Calculated properties

fluorine substituting for oxygen in amorphous InGaZnO4 with a low density of 5.53 g/cm³, on O site, pre-defect bond distances to Zn/In/In = 1.96/2.05/2.07 Å by r²SCAN (remark: a learned potential made the glass; not checked against measurements; one site in one model; the ion has left its site, so it's more like an interstitial near a neutral vacancy) -> (-/+) charge transition level below the CBM -0.42 eV